potassium phosphide(10-11) surface (space group P63/mmc), film thickness 8.9 Å; r2SCAN meta-GGA; ionization energy: 2.0 eV
platinum disulfide, neutral sulfur-on-platinum antisite (S_Pt) in a sheet, +2% in-plane biaxial strain, 36-atom supercell, S-rich conditions; r2SCAN meta-GGA (remark: doubtful: it includes the strain energy of another functional's geometry); formation energy: 1.8 eV
Au5Ag(110) surface (space group C2/m), film thickness 10.9 Å; EAM (force field); surface energy: 1.2 J/m2
10H-PbI2 (space group P3m1), sheet, 1 layer; PBE+D3 (remark: doubtful: it includes the strain energy of another functional's geometry); formation energy: -0.9 eV/atom